Simulation summary

hexagonal MgAl3B8 (P6/mmm), V_Al[0] center (site 2 of 2), 48-atom supercell, referenced to the pure elements | PET-OMat-S (machine-learned potential) | E_f: 0.23 eV
trigonal SnSi5Ge6 (P3m1), V_Ge[0] center (site 5 of 6), 36-atom supercell, referenced to the pure elements | DFT-PBE (remark: doubtful: it includes the strain energy of another functional's geometry) | E_f: 2.52 eV
SnGeSi4N8 (Pm), neutral Ge-on-Si antisite (site 3 of 4), 28-atom cell, from the pure elements | DFT-PBE (remark: doubtful: it includes the strain energy of another functional's geometry) | E_f: 2.28 eV
triclinic LiHFePO5 (P-1), V_O[0] center (site 5 of 5), 36-atom supercell, referenced to the pure elements | DFT-PBE (remark: not the ground state; doubtful) | E_f: 4.42 eV
triclinic In4GaAlAs6 (P1), Al_In[0] center (site 3 of 4), 24-atom supercell, referenced to the pure elements | PBE+rVV10L (remark: doubtful: it includes the strain energy of another functional's geometry) | E_f: -0.69 eV
B1 RbCl, Rb_i[0] center, supercell of 32 atoms, under rubidium-rich conditions | PET-OMat-S (machine-learned potential) | E_f: 1.54 eV
Ag2CuAl2 (Immm), neutral Cu vacancy, 35-atom cell, from the pure elements | DFT-PBE (remark: doubtful) | E_f: 0.45 eV
Ga5AlN6 (Cm), neutral N vacancy (site 1 of 6), 36-atom cell, from the pure elements | DFT-PBEsol | E_f: 4.89 eV
cubic VGe3 (Pm-3n), H_i[0] center, supercell of 32 atoms, under germanium-rich conditions | DFT-r2SCAN (remark: doubtful: it includes the strain energy of another functional's geometry) | E_f: 1.10 eV
cubic Ba2TiSnO6 (Fm-3m), V_Ba[0] center, 30-atom supercell, referenced to the pure elements | DFT-PBEsol (remark: doubtful) | E_f: 9.20 eV
tetragonal Zr2CN (P4/mmm), V_Zr[0] center (next to 4 C and 2 N), 32-atom supercell, referenced to the pure elements | r²SCAN+SOC (remark: doubtful: it includes the strain energy of another functional's geometry) | E_f: 6.35 eV
hexagonal Na6SbBi (P-6m2), Li_i[0] center, 24-atom supercell, referenced to the pure elements | rVV10 (remark: doubtful: it includes the strain energy of another functional's geometry) | E_f: 0.39 eV
Cr3Si-type Mo3Si, V_Mo[0] center, supercell of 32 atoms, under silicon-rich conditions | DFT-r2SCAN (remark: doubtful: it includes the strain energy of another functional's geometry) | E_f: 1.66 eV
monoclinic Pd2Pt2GeSi3 (Pm), V_Pd[0] center (next to 2 Ge, 4 Pt and 4 Si), 32-atom supercell, referenced to the pure elements | DFT-PBE | E_f: 1.40 eV
B1 ZrN, V_Zr[0] center, supercell of 32 atoms, under zirconium-rich conditions | DFT-r2SCAN (remark: doubtful) | E_f: 2.91 eV
delta-MoN (P63mc), neutral B interstitial, 32-atom cell, Mo-rich | PET-MAD-S 1.6 (machine-learned potential) | E_f: 2.98 eV